Simulation summary

crystal & system & method & remark & reaction energy per added molecule (on going from 2.98 to 3.98 per nm², negative if favourable) [eV] & reaction energy per added molecule (on going from 3.98 to 4.47 per nm², negative if favourable) [eV] \\
\hline
bare wurtzite ZnO(10-10) & ordered monolayer of the carboxylic acid C12H24O2 (R-COOH → RCOO* + H*, R = undecyl, H* on a surface anion) & BEEF-vdW on rev-vdW-DF2 geometries & not checked against measurements; a small difference, which magnifies errors & -1.8 & -2.3 \\